{"compound": "Al2Ga2P2NSb", "space_group": "Pmm2, No. 25", "method": "PET-OMAD-S (machine-learned potential)", "B_0 [GPa]": 85}
{"compound": "Ba2AgAuAs2", "space_group": "P-6m2", "method": "PBEsol", "B_0 [GPa]": 56}
{"compound": "In2Ga4As3Sb3", "space_group": "P3m1, No. 156", "method": "PET-OMat-S (machine-learned potential)", "B_0 [GPa]": 47}
{"compound": "MnFe3", "space_group": "Pm-3m, No. 221", "method": "r²SCAN", "remark": "doubtful", "B_0 [GPa]": 316}
{"compound": "La4GePTe2", "space_group": "P2/m, No. 10", "method": "HSE06", "B_0 [GPa]": 62}
{"compound": "La4Pt2SiGe5", "space_group": "Fmm2, No. 42", "method": "PBEsol", "B_0 [GPa]": 92}
{"compound": "Li2BaTiO4", "space_group": "I-42m, No. 121", "method": "MACE-MPA-0 (machine-learned potential)", "B_0 [GPa]": 71}
{"compound": "TiMoSi", "space_group": "P-62m, No. 189", "method": "PET-OMat-S (machine-learned potential)", "B_0 [GPa]": 184}
{"compound": "InAl2CNO", "space_group": "R-3m, No. 166", "method": "MACE-MPA-0 (machine-learned potential)", "B_0 [GPa]": 174}
{"compound": "YPdSi2", "space_group": "R-3m, No. 166", "method": "PBEsol", "B_0 [GPa]": 119}
{"compound": "Hf2NiGa", "space_group": "P4/mmm, No. 123", "method": "HSE06", "B_0 [GPa]": 133}
{"compound": "Ti6IrBi", "space_group": "Pm-3", "method": "PET-OMat-S (machine-learned potential)", "B_0 [GPa]": 134}
{"compound": "YAgS2", "space_group": "P-421m, No. 113", "method": "PBEsol", "B_0 [GPa]": 71}
{"compound": "ScHf4", "space_group": "I4/m", "method": "PET-OMAD-S (machine-learned potential)", "B_0 [GPa]": 100}
{"compound": "Li2MgCdSb2", "space_group": "P-4m2, No. 115", "method": "PET-MAD-S 1.6+D3(BJ) (machine-learned potential)", "B_0 [GPa]": 41}
{"compound": "BaPd2Al", "space_group": "Pmmn, No. 59", "method": "PET-OMat-S (machine-learned potential)", "B_0 [GPa]": 46}
{"compound": "CuPbSb", "space_group": "P213, No. 198", "method": "PBEsol", "B_0 [GPa]": 63}
{"compound": "Ba4Ge3O10", "space_group": "I4/mmm, No. 139", "method": "PBEsol", "B_0 [GPa]": 130}
{"compound": "W3MoC4", "space_group": "P-6m2, No. 187", "method": "PET-OMat-S (machine-learned potential)", "B_0 [GPa]": 369}
{"compound": "HgCdSTe", "space_group": "R3m, No. 160", "method": "Stillinger-Weber (force field)", "B_0 [GPa]": 50}
{"compound": "TaWMo2Si8", "space_group": "Pmmm, No. 47", "method": "PBEsol", "B_0 [GPa]": 215}
{"compound": "Sr2Pd3Ge", "space_group": "R-3m", "method": "HSEsol", "B_0 [GPa]": 88}
{"compound": "zinc-blende InP", "space_group": "F-43m", "method": "PBEsol", "B_0 [GPa]": 66, "measured": "bulk modulus = 72.5 GPa"}
{"compound": "YSc4GaN6", "space_group": "Pmmm, No. 47", "method": "PET-OMAD-S+D3(BJ) (machine-learned potential)", "B_0 [GPa]": 202}